Calculated properties

Compound	Space group	Case	Theory	Calculated bandgap [eV]	measured
PbSiC2	R3m	-	GW (G₀W₀@PBE)	1.16	-
zinc blende ZnS	F-43m	+2% biaxial strain in the (001) plane	GW (G₀W₀@PBE)	3.33	unstrained ZnS (zinc blende, F-43m): band gap = 3.7 eV
WSTe	#6	-	PBE+D3(BJ)	0.71	-
Cd4SSeTe2	#6	-	HSE06	0.00	-
AlBAs2	#156	-	HSEsol	0.00	-
ordered InSe0.5S0.5	#187	-	PBE+D4	0.44	-
beta-Si3N4	#176	-	PBEsol	4.13	Si3N4 (amorphous): band gap = 5.0 eV (stoichiometric)
TaCl2I2	#71	sheared by +2.25% between the [010] and [100] axes	LDA	0.99	-